1. hexagonal Al3 Cu2 Y1 [P6/mmm], strained +4.5% in shear between [0001] and [11-20]: MACE-MPA-0 (machine-learned potential) (remark: without LO-TO splitting) highest optical phonon frequency at Γ 418 1/cm
2. tetragonal Lu4 N3 [I4/mmm]: PBEsol (remark: without LO-TO splitting) highest optical phonon frequency at Γ 522 1/cm
3. V4Mo [R-3m], at 16 GPa: PET-OMAD-S (machine-learned potential) (remark: without LO-TO splitting) highest optical phonon frequency at Γ 295 1/cm
4. tetragonal Ag1 I4 Li2 Na1 [I-42m], under uniaxial strain of -1.5% in the [110] direction: r2SCAN (remark: without LO-TO splitting) highest optical phonon frequency at Γ 280 1/cm